Bi3ScMo2O12 (C2/c)
functional: r²SCAN
formation energy: -2.10 eV/atom

BaMgRuP (P4/nmm)
functional: r2SCAN+rVV10
formation energy: -0.66 eV/atom

TaIr5Ga4 (P4/mmm)
functional: r²SCAN
formation energy: -0.52 eV/atom

Li2PbPuCl8 (P-1)
functional: r2SCAN+rVV10
formation energy: -1.91 eV/atom